Relaxed structures from a DFT study of Au at the Σ3 (110) twist grain boundary in bcc Mo

They can include metastable forms and reference structures, such as a clean host or a free molecule. Learned potentials proposed many of the starting structures, and made any amorphous part.

A periodic cell (AuMo155), relaxed in r2SCAN with the first 24 atoms held:
156
Lattice="7.7178 5.4573 0 -7.7178 5.4573 0 -1.2939 -1.0299 29.1011" pbc="T T T"
Mo -3.859 4.106 0.008
Mo 3.859 4.106 0.008
Mo -3.859 6.834 0.008
Mo 3.859 6.834 0.008
Mo -1.278 2.285 0.075
Mo 1.276 3.164 0.08
Mo -1.278 5.014 0.075
Mo 6.44 5.014 0.075
Mo -6.442 5.892 0.08
Mo 1.276 5.893 0.08
Mo -1.278 7.742 0.075
Mo 1.276 8.621 0.08
Mo -3.873 1.317 26.81
Mo 1.288 2.204 26.816
Mo -3.873 4.046 26.81
Mo 3.845 4.046 26.81
Mo -6.43 4.932 26.816
Mo 1.288 4.933 26.816
Mo -3.873 6.774 26.81
Mo 1.288 7.661 26.816
Mo -1.293 0.379 26.88
Mo -1.293 3.108 26.88
Mo -1.293 5.836 26.88
Mo -1.293 8.565 26.88
Mo -0.002 1.367 2.285
Mo 2.573 2.282 2.272
Mo -2.576 3.186 2.271
Mo -0.002 4.096 2.286
Mo -5.145 5.011 2.272
Mo 2.573 5.011 2.271
Mo -2.576 5.915 2.272
Mo 5.142 5.915 2.273
Mo -0.002 6.825 2.285
Mo 2.572 7.74 2.272
Mo -2.575 8.644 2.271
Mo -0.003 9.554 2.286
Mo -1.292 2.288 4.501
Mo 1.283 3.192 4.499
Mo -3.864 4.103 4.494
Mo 3.854 4.103 4.495
Mo -1.293 5.016 4.5
Mo 6.425 5.016 4.5
Mo -6.435 5.92 4.5
Mo 1.283 5.92 4.5
Mo -3.864 6.833 4.493
Mo 3.854 6.832 4.493
Mo -1.293 7.744 4.501
Mo 1.282 8.649 4.499
Mo -0.01 1.382 6.727
Mo 2.568 2.289 6.73
Mo -2.584 3.201 6.728
Mo -0.008 4.11 6.73
Mo -5.151 5.019 6.729
Mo 2.567 5.02 6.728
Mo -2.584 5.928 6.728
Mo 5.134 5.929 6.728
Mo -0.009 6.838 6.728
Mo 2.568 7.748 6.73
Mo -2.584 8.658 6.726
Mo -0.008 9.568 6.729
Mo -1.299 2.3 8.955
Mo 1.275 3.204 8.952
Mo -3.87 4.117 8.967
Mo 3.847 4.114 8.96
Mo -1.301 5.027 8.956
Mo 6.42 5.031 8.955
Mo -6.44 5.932 8.958
Mo 1.276 5.932 8.956
Mo -3.871 6.842 8.962
Mo 3.849 6.847 8.961
Mo -1.299 7.755 8.959
Mo 1.277 8.661 8.954
Mo -0.016 1.404 11.167
Mo 2.564 2.297 11.189
Mo -2.593 3.214 11.193
Mo -0.016 4.124 11.172
Mo -5.169 5.029 11.19
Mo 2.561 5.031 11.178
Mo -2.592 5.935 11.195
Mo 5.134 5.937 11.18
Mo -0.015 6.85 11.167
Mo 2.562 7.76 11.185
Mo -2.584 8.666 11.176
Mo -0.008 9.581 11.171
Mo -1.291 2.328 13.39
Mo 1.265 3.203 13.375
Mo 3.854 4.107 13.435
Mo 6.441 5.05 13.361
Mo -1.284 5.057 13.38
Mo -6.457 5.924 13.39
Mo 1.266 5.93 13.386
Mo 3.853 6.824 13.439
Mo -3.867 6.864 13.417
Mo -1.291 7.791 13.381
Mo 1.261 8.637 13.373
Mo -3.889 4.096 13.486
Mo -0.054 1.349 15.64
Mo 2.569 3.127 15.743
Mo 0.015 4.025 15.69
Mo -2.522 4.878 15.739
Mo 5.138 4.918 15.732
Au -5.11 5.779 15.747
Mo 2.572 5.801 15.742
Mo -0.01 6.762 15.678
Mo -2.613 7.626 15.739
Mo 0.02 9.494 15.69
Mo -2.602 2.19 15.754
Mo -5.154 3.003 15.756
Mo -1.291 0.366 17.948
Mo 1.294 2.165 17.91
Mo -1.287 3.092 17.949
Mo -3.879 4.036 17.929
Mo 3.853 4.009 17.948
Mo 1.275 4.927 17.946
Mo -1.286 5.823 17.949
Mo -1.289 8.555 17.933
Mo -6.471 4.902 17.984
Mo 3.858 6.728 17.957
Mo -3.83 6.766 18.012
Mo 1.279 7.644 17.95
Mo -0.01 1.288 20.166
Mo -2.582 2.208 20.157
Mo -5.148 3.099 20.164
Mo 2.561 3.107 20.168
Mo 0.001 4 20.15
Mo -2.571 4.919 20.172
Mo 5.145 4.924 20.166
Mo -5.154 5.831 20.172
Mo 2.567 5.827 20.168
Mo -0.009 6.743 20.161
Mo -2.57 7.658 20.178
Mo -0.015 9.465 20.177
Mo -1.292 0.382 22.4
Mo -3.862 1.291 22.396
Mo 1.277 2.196 22.397
Mo -1.29 3.107 22.405
Mo -3.864 4.02 22.396
Mo 3.854 4.021 22.397
Mo -6.439 4.925 22.395
Mo 1.275 4.925 22.396
Mo -1.293 5.834 22.397
Mo -3.865 6.75 22.394
Mo 1.277 7.651 22.398
Mo -1.291 8.567 22.408
Mo -0.008 1.296 24.619
Mo -2.577 2.2 24.617
Mo -5.152 3.116 24.607
Mo 2.565 3.115 24.607
Mo -7.727 4.026 24.617
Mo -0.009 4.026 24.617
Mo -2.576 4.93 24.618
Mo 5.139 4.931 24.622
Mo -5.153 5.844 24.608
Mo 2.565 5.844 24.607
Mo -0.006 6.754 24.621
Mo -2.576 7.658 24.618

A periodic cell (AuMo155), relaxed in r2SCAN with the first 24 atoms held:
156
Lattice="7.7178 5.4573 0 -7.7178 5.4573 0 -1.2939 -1.0299 29.1011" pbc="T T T"
Mo -3.859 4.106 0.008
Mo 3.859 4.106 0.008
Mo -3.859 6.834 0.008
Mo 3.859 6.834 0.008
Mo -1.278 2.285 0.075
Mo 1.276 3.164 0.08
Mo -1.278 5.014 0.075
Mo 6.44 5.014 0.075
Mo -6.442 5.892 0.08
Mo 1.276 5.893 0.08
Mo -1.278 7.742 0.075
Mo 1.276 8.621 0.08
Mo -3.873 1.317 26.81
Mo 1.288 2.204 26.816
Mo -3.873 4.046 26.81
Mo 3.845 4.046 26.81
Mo -6.43 4.932 26.816
Mo 1.288 4.933 26.816
Mo -3.873 6.774 26.81
Mo 1.288 7.661 26.816
Mo -1.293 0.379 26.88
Mo -1.293 3.108 26.88
Mo -1.293 5.836 26.88
Mo -1.293 8.565 26.88
Mo 0 1.37 2.287
Mo 2.576 2.284 2.272
Mo -2.574 3.189 2.273
Mo 0.001 4.098 2.284
Mo -5.143 5.013 2.273
Mo 2.575 5.013 2.272
Mo -2.573 5.917 2.271
Mo 5.145 5.917 2.271
Mo 0 6.826 2.285
Mo 2.575 7.742 2.273
Mo -2.573 8.647 2.274
Mo 0 9.554 2.284
Mo -1.286 2.291 4.501
Mo 1.29 3.196 4.5
Mo -3.857 4.108 4.494
Mo 3.861 4.109 4.493
Mo -1.287 5.019 4.501
Mo 6.432 5.02 4.501
Mo -6.43 5.92 4.497
Mo 1.288 5.923 4.5
Mo -3.859 6.836 4.495
Mo 3.86 6.836 4.495
Mo -1.287 7.747 4.501
Mo 1.289 8.652 4.5
Mo 0.001 1.386 6.728
Mo 2.576 2.293 6.724
Mo -2.575 3.205 6.727
Mo 0 4.115 6.731
Mo -5.143 5.021 6.732
Mo 2.576 5.026 6.735
Mo -2.572 5.933 6.728
Mo 5.141 5.933 6.729
Mo 0.001 6.844 6.729
Mo 2.577 7.753 6.727
Mo -2.574 8.664 6.726
Mo 0.002 9.572 6.73
Mo 1.293 3.205 8.947
Mo -3.866 6.857 8.947
Mo -1.289 2.299 8.956
Mo -3.861 4.118 8.957
Mo 3.858 4.12 8.963
Mo -1.29 5.031 8.951
Mo 6.432 5.034 8.956
Mo -6.427 5.939 8.959
Mo 1.292 5.943 8.952
Mo 3.866 6.861 8.973
Mo -1.285 7.763 8.961
Mo 1.282 8.655 8.968
Mo 0.034 4.097 11.12
Mo -2.606 5.959 11.147
Mo -0.001 1.397 11.179
Mo 2.576 2.308 11.198
Mo -2.558 3.24 11.219
Mo -5.146 5.039 11.184
Mo 2.579 5.038 11.182
Mo 5.141 5.936 11.182
Mo -0.017 6.827 11.2
Mo 2.577 7.77 11.18
Mo -2.574 8.676 11.181
Mo 0.004 9.592 11.17
Mo -1.28 2.284 13.385
Mo 1.254 3.231 13.389
Au -1.248 5.091 13.386
Mo 6.439 5.069 13.388
Mo -6.433 5.939 13.396
Mo 1.341 5.978 13.389
Mo -3.832 6.825 13.439
Mo 3.881 6.835 13.439
Mo -1.286 7.866 13.378
Mo 1.261 8.666 13.376
Mo -3.905 4.058 13.487
Mo 3.855 4.101 13.451
Mo -0.029 6.758 15.646
Mo -0.004 1.289 15.697
Mo -5.151 3.068 15.739
Mo -0.007 3.989 15.712
Mo -2.596 4.922 15.741
Mo 5.128 4.914 15.742
Mo 2.573 5.795 15.748
Mo -0.005 9.487 15.691
Mo -2.592 2.184 15.751
Mo 2.566 3.062 15.752
Mo -5.137 5.803 15.77
Mo -2.599 7.666 15.756
Mo -1.294 3.094 17.939
Mo -6.442 4.914 17.949
Mo 1.265 4.915 17.933
Mo -1.311 5.821 17.94
Mo 1.265 7.636 17.936
Mo -1.297 8.548 17.945
Mo -1.298 0.362 17.953
Mo 1.273 2.184 17.954
Mo -3.875 3.988 17.96
Mo 3.844 3.999 17.96
Mo -3.866 6.726 17.957
Mo 3.844 6.725 17.953
Mo -0.014 1.279 20.163
Mo -2.582 2.19 20.172
Mo -5.16 3.093 20.168
Mo 2.559 3.096 20.165
Mo -0.014 4.01 20.161
Mo -2.581 4.918 20.166
Mo 5.135 4.919 20.168
Mo -5.157 5.82 20.169
Mo 2.557 5.825 20.167
Mo -0.014 6.733 20.156
Mo -2.582 7.648 20.17
Mo -0.012 9.462 20.162
Mo -1.296 0.374 22.403
Mo -3.868 1.287 22.395
Mo 1.273 2.192 22.397
Mo -1.296 3.104 22.401
Mo -3.87 4.015 22.397
Mo 3.85 4.017 22.397
Mo -6.444 4.921 22.396
Mo 1.272 4.921 22.395
Mo -1.297 5.832 22.402
Mo -3.867 6.745 22.395
Mo 1.272 7.648 22.395
Mo -1.295 8.561 22.402
Mo -0.01 1.295 24.618
Mo -2.579 2.198 24.619
Mo -5.154 3.113 24.605
Mo 2.562 3.113 24.606
Mo -7.729 4.024 24.619
Mo -0.01 4.024 24.619
Mo -2.578 4.928 24.618
Mo 5.139 4.927 24.617
Mo -5.155 5.842 24.608
Mo 2.562 5.842 24.608
Mo -0.01 6.753 24.619
Mo -2.58 7.656 24.619

A periodic cell (AuMo155), relaxed in r2SCAN with the first 24 atoms held:
156
Lattice="7.7178 5.4573 0 -7.7178 5.4573 0 -1.2939 -1.0299 29.1011" pbc="T T T"
Mo -3.859 4.106 0.008
Mo 3.859 4.106 0.008
Mo -3.859 6.834 0.008
Mo 3.859 6.834 0.008
Mo -1.278 2.285 0.075
Mo 1.276 3.164 0.08
Mo -1.278 5.014 0.075
Mo 6.44 5.014 0.075
Mo -6.442 5.892 0.08
Mo 1.276 5.893 0.08
Mo -1.278 7.742 0.075
Mo 1.276 8.621 0.08
Mo -3.873 1.317 26.81
Mo 1.288 2.204 26.816
Mo -3.873 4.046 26.81
Mo 3.845 4.046 26.81
Mo -6.43 4.932 26.816
Mo 1.288 4.933 26.816
Mo -3.873 6.774 26.81
Mo 1.288 7.661 26.816
Mo -1.293 0.379 26.88
Mo -1.293 3.108 26.88
Mo -1.293 5.836 26.88
Mo -1.293 8.565 26.88
Mo 0.002 1.353 2.286
Mo 2.577 2.267 2.272
Mo -2.571 3.172 2.272
Mo 0.003 4.081 2.284
Mo -5.141 4.996 2.273
Mo 2.577 4.996 2.273
Mo -2.571 5.9 2.272
Mo 5.146 5.9 2.271
Mo 0.003 6.81 2.286
Mo 2.577 7.725 2.272
Mo -2.571 8.629 2.272
Mo 0.002 9.538 2.285
Mo -1.283 2.258 4.499
Mo 1.292 3.163 4.5
Mo -3.854 4.074 4.493
Mo 3.864 4.075 4.493
Mo -1.284 4.987 4.5
Mo 6.434 4.987 4.5
Mo -6.425 5.891 4.498
Mo 1.292 5.891 4.499
Mo -3.854 6.805 4.494
Mo 3.864 6.805 4.495
Mo -1.283 7.716 4.5
Mo 1.292 8.62 4.5
Mo 0.007 1.338 6.729
Mo 2.583 2.246 6.728
Mo -2.569 3.158 6.728
Mo 0.008 4.065 6.726
Mo -5.136 4.977 6.729
Mo 2.582 4.976 6.729
Mo -2.568 5.885 6.727
Mo 5.148 5.885 6.726
Mo 0.007 6.795 6.729
Mo 2.582 7.704 6.728
Mo -2.569 8.615 6.728
Mo 0.007 9.524 6.727
Mo -1.279 2.242 8.952
Mo 1.297 3.146 8.955
Mo -3.85 4.061 8.962
Mo 3.866 4.056 8.96
Mo -1.281 4.971 8.959
Mo 6.439 4.971 8.955
Mo -6.42 5.876 8.955
Mo 1.294 5.872 8.954
Mo -3.851 6.786 8.966
Mo 3.867 6.788 8.96
Mo -1.281 7.699 8.955
Mo 1.296 8.605 8.958
Mo 0.013 1.321 11.169
Mo 2.59 2.23 11.193
Mo -2.57 3.143 11.188
Mo 0.012 4.042 11.165
Mo -5.13 4.965 11.193
Mo 2.58 4.964 11.182
Mo -2.553 5.869 11.191
Mo 5.153 5.868 11.176
Mo 0.003 6.778 11.173
Mo 2.579 7.691 11.175
Mo -2.565 8.597 11.185
Mo 0.01 9.508 11.167
Mo -1.263 2.239 13.363
Mo 1.29 3.121 13.392
Mo -3.857 4.019 13.416
Mo 3.864 4.057 13.443
Mo -1.267 4.97 13.39
Mo 6.45 4.972 13.38
Mo -6.438 5.848 13.376
Mo 1.275 5.852 13.363
Mo 3.863 6.776 13.438
Mo -1.265 7.715 13.374
Mo 1.289 8.573 13.382
Mo -3.835 6.785 13.48
Mo 0.051 4.021 15.639
Mo -0.02 1.338 15.684
Mo -2.571 2.21 15.735
Mo -5.105 3.169 15.746
Mo 5.141 4.989 15.739
Mo -5.2 5.912 15.739
Mo 2.577 5.877 15.739
Mo -0.02 6.784 15.689
Mo 0.004 9.515 15.675
Mo 2.599 3.145 15.761
Au -2.609 5.018 15.759
Mo -2.573 7.79 15.758
Mo -1.281 0.414 17.945
Mo 1.282 2.248 17.947
Mo -1.298 3.177 17.91
Mo -6.437 4.976 17.946
Mo 1.287 4.976 17.947
Mo -3.841 6.759 17.93
Mo 3.864 6.786 17.948
Mo 1.284 7.702 17.932
Mo -3.892 4.029 18.013
Mo 3.856 4.068 17.959
Mo -1.248 5.897 17.988
Mo -1.284 8.613 17.951
Mo -0.009 1.34 20.149
Mo -2.566 2.232 20.169
Mo -5.152 3.138 20.177
Mo 2.577 3.131 20.156
Mo 0.002 4.05 20.165
Mo -2.567 4.966 20.174
Mo 5.146 4.969 20.168
Mo -5.153 5.878 20.172
Mo 2.567 5.872 20.166
Mo 0.006 6.79 20.178
Mo -2.575 7.698 20.165
Mo 0.001 9.51 20.161
Mo -1.287 0.406 22.402
Mo -3.86 1.32 22.398
Mo 1.279 2.225 22.399
Mo -1.288 3.136 22.404
Mo -3.859 4.049 22.394
Mo 3.856 4.05 22.396
Mo 1.281 4.949 22.392
Mo -6.436 4.956 22.39
Mo -1.29 5.864 22.401
Mo -3.86 6.778 22.397
Mo 1.28 7.679 22.401
Mo -1.288 8.595 22.405
Mo -0.006 1.311 24.616
Mo -2.575 2.216 24.618
Mo -5.151 3.132 24.607
Mo 2.567 3.131 24.607
Mo -7.725 4.043 24.621
Mo -0.006 4.043 24.619
Mo -2.574 4.945 24.618
Mo 5.143 4.945 24.617
Mo -5.151 5.859 24.608
Mo 2.569 5.857 24.611
Mo -0.005 6.768 24.618
Mo -2.575 7.673 24.618

A periodic cell (AuMo155), relaxed in r2SCAN with the first 24 atoms held:
156
Lattice="7.7178 5.4573 0 -7.7178 5.4573 0 -1.2939 -1.0299 29.1011" pbc="T T T"
Mo -3.859 4.106 0.008
Mo 3.859 4.106 0.008
Mo -3.859 6.834 0.008
Mo 3.859 6.834 0.008
Mo -1.278 2.285 0.075
Mo 1.276 3.164 0.08
Mo -1.278 5.014 0.075
Mo 6.44 5.014 0.075
Mo -6.442 5.892 0.08
Mo 1.276 5.893 0.08
Mo -1.278 7.742 0.075
Mo 1.276 8.621 0.08
Mo -3.873 1.317 26.81
Mo 1.288 2.204 26.816
Mo -3.873 4.046 26.81
Mo 3.845 4.046 26.81
Mo -6.43 4.932 26.816
Mo 1.288 4.933 26.816
Mo -3.873 6.774 26.81
Mo 1.288 7.661 26.816
Mo -1.293 0.379 26.88
Mo -1.293 3.108 26.88
Mo -1.293 5.836 26.88
Mo -1.293 8.565 26.88
Mo 0.001 1.354 2.285
Mo 2.575 2.268 2.273
Mo -2.573 3.172 2.272
Mo 0.001 4.082 2.286
Mo -5.142 4.997 2.272
Mo 2.575 4.997 2.271
Mo -2.573 5.902 2.273
Mo 5.146 5.901 2.272
Mo 0.001 6.813 2.284
Mo 2.576 7.726 2.274
Mo -2.573 8.63 2.272
Mo 0.001 9.54 2.285
Mo -1.287 2.26 4.501
Mo 1.289 3.164 4.5
Mo -3.856 4.077 4.495
Mo 3.861 4.077 4.495
Mo -1.285 4.992 4.498
Mo 6.432 4.99 4.5
Mo -6.428 5.893 4.5
Mo 1.289 5.893 4.5
Mo -3.858 6.806 4.494
Mo 3.859 6.804 4.493
Mo -1.286 7.718 4.501
Mo 1.289 8.622 4.5
Mo 0.003 1.34 6.73
Mo 2.579 2.25 6.729
Mo -2.573 3.162 6.723
Mo 0.003 4.069 6.728
Mo -5.142 4.979 6.73
Mo 2.579 4.98 6.73
Mo -2.572 5.892 6.731
Mo 5.145 5.887 6.733
Mo 0 6.798 6.729
Mo 2.577 7.706 6.727
Mo -2.574 8.617 6.725
Mo 0.002 9.526 6.728
Mo -1.291 2.249 8.947
Mo -3.848 4.056 8.947
Mo -6.425 5.88 8.949
Mo 1.292 3.156 8.955
Mo 3.854 4.05 8.975
Mo -1.289 4.974 8.959
Mo 6.427 4.969 8.952
Mo 1.29 5.878 8.956
Mo -3.854 6.795 8.957
Mo 3.863 6.793 8.964
Mo -1.279 7.715 8.968
Mo 1.286 8.606 8.958
Mo -0.03 1.36 11.118
Mo -5.107 4.947 11.141
Mo 2.561 2.211 11.221
Mo -2.572 3.145 11.198
Mo 0.006 4.06 11.179
Mo 2.58 4.973 11.184
Mo -2.567 5.871 11.184
Mo 5.141 5.87 11.185
Mo -0.001 6.779 11.168
Mo 2.577 7.691 11.181
Mo -2.574 8.598 11.183
Mo 0.02 9.544 11.199
Mo -1.245 2.227 13.381
Mo 1.288 3.173 13.39
Mo -3.876 4.061 13.441
Mo 3.84 4.051 13.448
Mo 6.382 4.943 13.388
Mo -1.278 4.976 13.391
Au -6.46 5.824 13.371
Mo 1.282 5.85 13.391
Mo -1.256 7.708 13.37
Mo 1.286 8.51 13.376
Mo -3.805 6.823 13.49
Mo 3.865 6.787 13.455
Mo -0.005 1.363 15.712
Mo -2.575 2.256 15.746
Mo -0.002 4.063 15.692
Mo 5.134 4.983 15.749
Mo -5.133 5.87 15.742
Mo 0 6.783 15.686
Mo -2.574 7.71 15.736
Mo 0.015 9.514 15.652
Mo -5.129 3.124 15.756
Mo 2.587 3.145 15.766
Mo -2.589 4.977 15.764
Mo 2.583 5.869 15.75
Mo -1.276 0.418 17.937
Mo 1.283 2.24 17.941
Mo -6.417 4.97 17.936
Mo -1.285 5.875 17.947
Mo 1.287 7.7 17.944
Mo -1.274 8.609 17.937
Mo -1.284 3.148 17.954
Mo -3.861 4.061 17.954
Mo 3.868 4.061 17.957
Mo 1.287 4.972 17.953
Mo -3.851 6.797 17.961
Mo 3.866 6.787 17.959
Mo 0.001 1.321 20.161
Mo -2.568 2.235 20.166
Mo -5.146 3.142 20.168
Mo 2.573 3.141 20.171
Mo 0.001 4.054 20.163
Mo -2.57 4.968 20.169
Mo 5.151 4.964 20.167
Mo -5.146 5.87 20.165
Mo 2.573 5.87 20.168
Mo 0 6.784 20.161
Mo -2.567 7.695 20.168
Mo 0.001 9.513 20.157
Mo -1.286 0.406 22.402
Mo -3.859 1.32 22.397
Mo 1.282 2.223 22.395
Mo -1.287 3.135 22.403
Mo -3.859 4.049 22.396
Mo 3.859 4.048 22.395
Mo -6.435 4.952 22.396
Mo 1.282 4.952 22.397
Mo -1.287 5.863 22.402
Mo -3.857 6.778 22.398
Mo 1.281 7.681 22.395
Mo -1.286 8.593 22.402
Mo -0.006 1.312 24.619
Mo -2.575 2.215 24.617
Mo -5.15 3.13 24.609
Mo 2.567 3.131 24.609
Mo -7.723 4.04 24.619
Mo -0.006 4.04 24.618
Mo -2.574 4.943 24.619
Mo 5.144 4.944 24.619
Mo -5.151 5.859 24.607
Mo 2.568 5.859 24.606
Mo -0.006 6.769 24.619
Mo -2.575 7.673 24.617

A periodic cell (AuMo155), relaxed in r2SCAN with the first 24 atoms held:
156
Lattice="7.7178 5.4573 0 -7.7178 5.4573 0 -1.2939 -1.0299 29.1011" pbc="T T T"
Mo -3.859 4.106 0.008
Mo 3.859 4.106 0.008
Mo -3.859 6.834 0.008
Mo 3.859 6.834 0.008
Mo -1.278 2.285 0.075
Mo 1.276 3.164 0.08
Mo -1.278 5.014 0.075
Mo 6.44 5.014 0.075
Mo -6.442 5.892 0.08
Mo 1.276 5.893 0.08
Mo -1.278 7.742 0.075
Mo 1.276 8.621 0.08
Mo -3.873 1.317 26.81
Mo 1.288 2.204 26.816
Mo -3.873 4.046 26.81
Mo 3.845 4.046 26.81
Mo -6.43 4.932 26.816
Mo 1.288 4.933 26.816
Mo -3.873 6.774 26.81
Mo 1.288 7.661 26.816
Mo -1.293 0.379 26.88
Mo -1.293 3.108 26.88
Mo -1.293 5.836 26.88
Mo -1.293 8.565 26.88
Mo 0 1.364 2.286
Mo 2.575 2.279 2.272
Mo -2.573 3.183 2.272
Mo 0 4.093 2.285
Mo -5.143 5.007 2.271
Mo 2.575 5.008 2.272
Mo -2.574 5.911 2.272
Mo 5.144 5.912 2.273
Mo 0 6.822 2.285
Mo 2.575 7.736 2.272
Mo -2.573 8.641 2.272
Mo 0 9.55 2.285
Mo -1.288 2.28 4.499
Mo 1.289 3.185 4.5
Mo -3.859 4.097 4.495
Mo 3.859 4.097 4.496
Mo -1.286 5.009 4.5
Mo 6.43 5.008 4.5
Mo -6.43 5.913 4.499
Mo 1.288 5.912 4.499
Mo -3.858 6.826 4.494
Mo 3.859 6.825 4.494
Mo -1.287 7.738 4.5
Mo 1.288 8.641 4.499
Mo 0 1.37 6.729
Mo 2.575 2.279 6.731
Mo -2.576 3.19 6.728
Mo -0.001 4.098 6.729
Mo -5.142 5.008 6.729
Mo 2.576 5.009 6.729
Mo -2.575 5.921 6.728
Mo 5.143 5.92 6.729
Mo 0 6.828 6.73
Mo 2.574 7.735 6.73
Mo -2.576 8.648 6.728
Mo 0 9.558 6.729
Mo -1.287 2.283 8.962
Mo 1.288 3.192 8.954
Mo -3.859 4.101 8.957
Mo 3.859 4.103 8.963
Mo -1.289 5.014 8.954
Mo 6.429 5.013 8.957
Mo -6.432 5.921 8.959
Mo 1.286 5.917 8.957
Mo -3.858 6.834 8.962
Mo 3.857 6.828 8.961
Mo -1.287 7.745 8.959
Mo 1.288 8.648 8.953
Mo 0.001 1.38 11.165
Mo 2.573 2.288 11.186
Mo -2.583 3.192 11.171
Mo -0.001 4.104 11.174
Mo -5.138 5.013 11.17
Mo 2.571 5.009 11.194
Mo -2.575 5.923 11.178
Mo 5.144 5.921 11.193
Mo 0 6.838 11.168
Mo 2.571 7.742 11.183
Mo -2.572 8.659 11.195
Mo -0.001 9.569 11.178
Mo -1.3 2.332 13.377
Mo 1.268 3.18 13.397
Mo -3.861 4.088 13.434
Mo 3.857 4.088 13.447
Mo -1.283 5.043 13.365
Mo 6.451 5.057 13.403
Mo -6.416 5.907 13.366
Mo 1.276 5.917 13.381
Mo -3.863 6.816 13.441
Mo 3.856 6.82 13.449
Mo -1.281 7.766 13.377
Mo 1.277 8.649 13.382
Au -0.013 1.304 15.649
Mo -2.635 2.237 15.727
Mo 2.548 3.077 15.749
Mo -0.023 4.116 15.682
Mo -2.583 4.933 15.742
Mo 5.144 4.929 15.74
Mo -5.105 5.768 15.73
Mo -0.009 6.761 15.68
Mo -2.595 7.654 15.743
Mo 0.003 9.406 15.692
Mo -5.155 3.074 15.758
Mo 2.572 5.812 15.752
Mo -1.281 3.08 17.919
Mo 3.85 4.011 17.947
Mo -6.455 4.947 17.924
Mo 1.27 4.932 17.948
Mo -1.3 5.841 17.948
Mo -1.291 8.557 17.947
Mo -1.322 0.366 17.978
Mo 1.3 2.205 17.976
Mo -3.867 4.012 17.957
Mo -3.865 6.74 17.959
Mo 3.847 6.739 17.961
Mo 1.28 7.648 17.953
Mo -0.009 1.29 20.168
Mo -2.579 2.209 20.168
Mo -5.159 3.116 20.16
Mo 2.568 3.111 20.179
Mo -0.01 4.02 20.158
Mo -2.572 4.921 20.159
Mo 5.135 4.925 20.18
Mo -5.153 5.83 20.167
Mo 2.566 5.835 20.167
Mo -0.01 6.748 20.167
Mo -2.582 7.659 20.167
Mo -0.009 9.474 20.16
Mo -1.292 0.385 22.399
Mo -3.865 1.297 22.393
Mo 1.275 2.199 22.394
Mo -1.293 3.112 22.402
Mo -3.865 4.026 22.399
Mo 3.852 4.026 22.401
Mo -6.443 4.928 22.397
Mo 1.276 4.929 22.398
Mo -1.294 5.842 22.4
Mo -3.865 6.752 22.393
Mo 1.277 7.656 22.395
Mo -1.294 8.569 22.404
Mo -0.009 1.3 24.619
Mo -2.577 2.202 24.618
Mo -5.153 3.117 24.606
Mo 2.565 3.117 24.606
Mo -7.726 4.03 24.618
Mo -0.009 4.029 24.618
Mo -2.578 4.932 24.617
Mo 5.14 4.932 24.618
Mo -5.153 5.848 24.607
Mo 2.563 5.849 24.61
Mo -0.009 6.757 24.618
Mo -2.576 7.658 24.62
